DFT results

DFT-r2SCAN gives the (001) facet of Fe1 Ga1 Mn2 N1 (C2/m, #12) a surface energy σ of 1.39 J m⁻².
DFT-r2SCAN gives the (01-11) facet of Al2 C2 Nb1 Ti3 (P3m1, #156) a surface energy σ of 2.30 J m⁻².